Within r²SCAN+rVV10, a shorted capacitor of tetragonal (P4mm) BaTiO3 (001) on SrO-ended SrRuO3(001) and under Ag(001) (17 cation planes thick, ending in TiO2, cubic perovskite SrRuO3 and fcc Ag strained to fit the film, abrupt single-domain model, polarized away from the top interface, reached by spontaneous reversal from the opposite polarity, planes counted from the interface that the polarization points away from) (remark: not checked against measurements) is found to have an out-of-plane polar displacement of cations relative to anions in cation layer 1 of 0.17 Å, an out-of-plane polar displacement of cations relative to anions in cation layer 2 of 0.09 Å, an out-of-plane polar displacement of cations relative to anions in cation layer 3 of 0.16 Å, an out-of-plane polar displacement of cations relative to anions in cation layer 4 of 0.13 Å, an out-of-plane polar displacement of cations relative to anions in cation layer 5 of 0.15 Å and an out-of-plane polar displacement of cations relative to anions in cation layer 6 of 0.13 Å.

the wet-etch step in which H₃PO₄ in water breaks the Sn-O bond of the SnO₂ cluster model Sn(OH)₃-OSn(OH)₃ (4 additional explicit water molecules, 1 M etchant, pathway in which the metal first binds the incoming group) was studied in r²SCAN-D4/SMD//B3LYP-D4 (remark: this method missed its lab check; rough, as its top isn't a saddle; the metal has fewer neighbors than in many solids, so may react far more easily than its film; the metal may hold too few waters; ωB97M-V's barriers on metals are below measured ones; forms with a further bridge, which can be much lower, were left out), where its overall free-energy barrier ΔG‡ (25 °C, largest climb from the reactants or any earlier minimum) equals 44.0 kJ/mol and its common logarithm of the transition-state theory (TST) rate per bond per second in 1 molar etchant at 25 °C equals 5.1.